compound, space group, functional, result
Hf2MnB2, "P4/mbm, no. 127", r2SCAN, ε_2^inter(0.5 eV) 39; ε_2^inter(0.75 eV) 35; ε_2^inter(1 eV) 28; ε_2^inter(1.25 eV) 18; ε_2^inter(1.5 eV) 16; ε_2^inter(2 eV) 19
HfTi4Sn, P6/mmm, r2SCAN, ε_2^inter(0.5 eV) 42; ε_2^inter(0.75 eV) 32; ε_2^inter(1 eV) 41; ε_2^inter(1.25 eV) 34; ε_2^inter(1.5 eV) 31; ε_2^inter(2 eV) 25
Nb2NiGe2, "C2/m, no. 12", r2SCAN, ε_2^inter(0.5 eV) 68; ε_2^inter(0.75 eV) 47; ε_2^inter(1 eV) 37; ε_2^inter(1.25 eV) 30; ε_2^inter(1.5 eV) 26; ε_2^inter(2 eV) 24
La2NiRu, "Amm2, no. 38", r2SCAN, ε_2^inter(0.5 eV) 71; ε_2^inter(0.75 eV) 57; ε_2^inter(1 eV) 53; ε_2^inter(1.25 eV) 41; ε_2^inter(1.5 eV) 37; ε_2^inter(2 eV) 27
Co8Ir, "I4/mmm, no. 139", r2SCAN, ε_2^inter(0.5 eV) 60; ε_2^inter(0.75 eV) 47; ε_2^inter(1 eV) 34; ε_2^inter(1.25 eV) 31; ε_2^inter(1.5 eV) 28; ε_2^inter(2 eV) 24
Zr2Rh2Zn, "Immm, no. 71", r2SCAN, ε_2^inter(3 eV) 17; ε_2^inter(5 eV) 10
ZrAuSn2, "P4/mmm, no. 123", r2SCAN, ε_2^inter(0.5 eV) 86; ε_2^inter(0.75 eV) 63; ε_2^inter(1 eV) 36; ε_2^inter(1.25 eV) 28; ε_2^inter(1.5 eV) 24; ε_2^inter(2 eV) 23
PdAgZn4, "C2/m, no. 12", r2SCAN, ε_2^inter(0.5 eV) 38; ε_2^inter(0.75 eV) 26; ε_2^inter(1 eV) 20; ε_2^inter(1.25 eV) 28; ε_2^inter(1.5 eV) 18; ε_2^inter(2 eV) 11
BaCaIn2Sn2, "P-3m1, no. 164", r2SCAN, ε_2^inter(0.5 eV) 4.6; ε_2^inter(0.75 eV) 7.3; ε_2^inter(1 eV) 9.9; ε_2^inter(1.25 eV) 15; ε_2^inter(1.5 eV) 22; ε_2^inter(2 eV) 14
Cu2Ag3, C2/m, r2SCAN, ε_2^inter(0.5 eV) 19; ε_2^inter(0.75 eV) 7.4; ε_2^inter(1 eV) 6.4; ε_2^inter(1.25 eV) 3.7; ε_2^inter(1.5 eV) 2.1; ε_2^inter(2 eV) 2.9
Ni2AsP, "P2_1/c, no. 14", r2SCAN, ε_2^inter(0.5 eV) 75; ε_2^inter(0.75 eV) 63; ε_2^inter(1 eV) 44; ε_2^inter(1.25 eV) 33; ε_2^inter(1.5 eV) 28; ε_2^inter(2 eV) 22
SrAg5Ga2, Immm, r2SCAN, ε_2^inter(3 eV) 4.5; ε_2^inter(5 eV) 5.2
ZrNbSb, "Pnma, no. 62", r2SCAN, ε_2^inter(0.5 eV) 63; ε_2^inter(0.75 eV) 44; ε_2^inter(1 eV) 32; ε_2^inter(1.25 eV) 26; ε_2^inter(1.5 eV) 26; ε_2^inter(2 eV) 21
BaAg5Se4, "Immm, no. 71", r²SCAN+rVV10, ε_2^inter(3 eV) 4.3; ε_2^inter(5 eV) 7.3
La7Mg, Fm-3m, r2SCAN, ε_2^inter(3 eV) 7.1; ε_2^inter(5 eV) 3.2
Hf3Zr3NiBi2, P-62m, r2SCAN, ε_2^inter(0.5 eV) 30; ε_2^inter(0.75 eV) 31; ε_2^inter(1 eV) 28; ε_2^inter(1.25 eV) 29; ε_2^inter(1.5 eV) 27; ε_2^inter(2 eV) 18